DFT results

1. LiMg26Se26At in F-43m, #216: HSEsol ρ_calc 3.41 g/cm3, decomposition energy ΔEd (compound minus competing phases) 53 meV per atom
2. Bi2OSe2 in P4/nmm, #129: r2SCAN+D4 ρ_calc 8.20 g/cm3, decomposition energy ΔEd (compound minus competing phases) 30 meV per atom
3. Zr2SiAs3 in P-4m2, #115: r²SCAN ρ_calc 6.49 g/cm3, decomposition energy ΔEd (compound minus competing phases) 33 meV per atom, cohesive energy Ec 5.01 eV per atom, total density of states (TDOS) at EF 0.26 per eV per atom
4. PrAlO3 in P2_1/c, #14, no spin: r²SCAN ρ_calc 5.30 g/cm3
5. InAl3P4 in P63mc: r²SCAN ρ_calc 3.05 g/cm3, decomposition energy ΔEd (compound minus competing phases) 11 meV per atom, cohesive energy Ec 3.98 eV per atom
6. Ta2PbB2 in Pmmn, #59: r²SCAN ρ_calc 12.65 g/cm3, cohesive energy Ec 6.71 eV per atom, total density of states (TDOS) at EF 0.334 per eV per atom
7. TaNi2Ru in Ama2, #40: r²SCAN ρ_calc 12.86 g/cm3, decomposition energy ΔEd (compound minus competing phases) 22 meV per atom, cohesive energy Ec 6.17 eV per atom, total density of states (TDOS) at EF 0.76 per eV per atom
8. MgAl3B3O10 in P-1, #2: r²SCAN ρ_calc 3.69 g/cm3, decomposition energy ΔEd (compound minus competing phases) 39 meV per atom, cohesive energy Ec 6.45 eV per atom